crystal, space group, theory, V/N [Å^3/atom]
Nb3MnRu4, Pmmm, DFT (r2SCAN), 15.3